[GGA-PBEsol] LuCoH3 [Cmcm]: formation enthalpy = -0.55 eV/atom
[GGA-PBEsol] alpha-NaHg, (001) surface, 5.1 Å slab: E_surf = 0.30 J/m²